{"formula": "AuCuInSn3", "sg": "P3m1", "case": "neutral vacancy on the Au sublattice (next to 1 Au, 1 Cu and 6 Sn), 36-atom cell, from the pure elements", "xc": "r²SCAN+SOC", "remark": "doubtful: it includes the strain energy of another functional's geometry", "E_form [eV]": 0.60}
{"formula": "CoPdNi", "sg": "P3m1", "xc": "hybrid DFT (HSE06)", "remark": "doubtful: the cell isn't fully relaxed", "formation energy from the elements [eV atom⁻¹]": -0.08}
{"formula": "Mg2Cd3S2Se3", "sg": "Cm", "case": "(010) surface, 8.4 Å film", "xc": "DFT (r2SCAN)", "surface energy γ [J/m^2]": 0.46}
{"formula": "Mg5Zn4(100) slab", "sg": "I4/mmm", "case": "8.7 Å film", "xc": "r²SCAN+D3(BJ)-ATM", "workfunction [eV]": 3.49}
{"formula": "Ag7Cu3", "sg": "P4mm", "xc": "DFT (r2SCAN)", "computed E_gap [eV]": 0.00}
{"formula": "Sc6In2N", "sg": "Fm-3m", "case": "neutral H interstitial defect, 36-atom cell, from the pure elements", "xc": "hybrid DFT (HSE06)", "remark": "doubtful: it includes the strain energy of another functional's geometry", "E_form [eV]": -0.59}
{"formula": "Pd3ZnIn2", "sg": "P4/mmm", "case": "Cu substituting for Pd (next to 4 In, 6 Pd and 4 Zn), 1 in 12", "xc": "DFT (r2SCAN)", "DOS within ~0.4 eV of EF [states/eV per atom]": 0.333}
{"formula": "Ta4Nb5W", "sg": "Amm2", "xc": "DFT-PBEsol", "DOS within ~0.4 eV of EF [states/eV per atom]": 1.252, "maximum phonon frequency at Γ (simulation cell) [cm^-1]": 214.4, "E_mix (ref. Ta2W3 and Ta2Nb3, both I4/mmm) [meV atom⁻¹]": 5.2}
{"formula": "Mg8Bi(100) slab", "sg": "I4/mmm", "case": "19.4 Å film", "xc": "MS-PBEl", "remark": "doubtful", "DOS within ~0.2 eV of EF [states/eV per atom]": 0.393}
{"formula": "Mg3ZnIn", "sg": "C2/m", "case": "neutral Mg vacancy (next to 1 In, 7 Mg and 5 Zn), 30-atom cell, from the pure elements", "xc": "PET-MAD-S 1.6 (machine-learned potential)", "E_form [eV]": 0.73}
{"formula": "ordered Ta1.25Nb0.75N3", "sg": "Pm", "xc": "GAM", "remark": "doubtful: the cells may differ in a second way, such as a distortion that only some of them made, so their differences needn't come from the stated change", "DOS within ~0.4 eV of EF [states/eV per atom]": 0.255}
{"formula": "CsTaP2O8", "sg": "C2/m", "case": "Si substituting for P, 1 in 6", "xc": "DFT (r2SCAN)", "net spin magnetic moment per cell [Bohr magnetons]": 1, "maximum local spin moment [Bohr magnetons]": 0.693}